Calculated properties

r2SCAN+rVV10 run on Mo2N3 (space group No. 187) finished: formation energy = -0.47 eV/atom